Simulation summary

HISS predicts that interstitial oxygen near the interface between amorphous HfO2 and the underlying amorphous SiO2 (on the a-SiO2 side, 4.0 Å from interface 1, bonds: 2 O at charge +2, 3 Hf at charge -2) (remark: one site in one model; the defect moves or rebonds away from this site; not converged with the cell's size; its depth differs with its charge; the same calculation in HSE06 missed its lab check) has an E(0/-2) − EV, with EV of amorphous HfO2 of 2.12 eV. r2SCAN meta-GGA predicts that oxygen vacancy near the a-HfO2/a-Al2O3 interface (a-Al2O3 side, 0.1 Å from interface 1, local coordination 1 Al + 2 Hf) (remark: one site in one model; a metastable level in HSE06; a nearby site is lower; a lower state of another sort isn't counted; the same calculation in HSE06 missed its lab check) has an E(+1/0) − EV, with EV of amorphous HfO2 of 3.17 eV.